Simulation summary

AgCuSbO3 (Pc, #7) by HSE06 → minimum first-shell distance around Sb 1.915 Å, longest Sb–X distance (X = first-shell neighbor) 2.100 Å
CuPd2Ir3 (P-3m1, #164), at 3 GPa by vdW-DF-C09 → theoretical band-gap energy 0.00 eV
Cs2SnBrI3 (I4mm) by PBEsol → effective mass of electrons 0.15 m_e
Co2La2Mg (Cmmm, #65), no spin by PBEsol → unit cell dimension a 3.815 Å, b lattice parameter 14.80 Å, unit cell dimension c 3.968 Å, calculated density 6.225 g cm⁻³, average nearest-neighbor distance 2.694 Å
Li2CdGeSe2Te2 (Ama2) by rVV10 (remark: doubtful: it includes the strain energy of another functional's geometry) → total-energy difference E − E(ordered Fmm2) 88.13 meV per atom
Ga2Se2S (Cm), on the lattice of Sb2Se2S by rev-vdW-DF2 (remark: doubtful: a control may not isolate what it is meant to, or may not be quite as described) → theoretical band-gap energy 0.26 eV
ordered GaTe0.5S0.5 (R3m, #160), -3% uniaxial strain along [1-100] by r2SCAN+D3(BJ) → atomic volume 25.4 Å3/atom
ordered Cs1.5Rb0.5Se (Ibam, #72) by r2SCAN → atomic volume 48.4 Å3/atom